Simulation summary

Formula  Case  Functional  Remark  ²⁷Al quadrupolar coupling constant [MHz]  ∫(ρ↑ − ρ↓) dV over the atom's Voronoi cell [electrons]
AlN  Sr replacing Al, charge +1, spin 1, about Cs symmetry, nucleus: Al with 4 N at 1.87 to 1.90 Å, 4.5 Å from the atom with the most spin, mean of 2 alike  r2SCAN on HSE06 geometries  -  -2.11  0.006
corundum (Al$_2$O$_3$)  S replacing O, charge +1, spin 1/2, about C2 symmetry, nucleus: Al with 5 O at 1.77 to 2.09 Å and 1 S at 2.28 Å, 2.28 Å from the atom with the most spin, mean of 2 alike  DD-PBE0 on HSE06 geometries  this charge is never the stable one  -7.30  0.016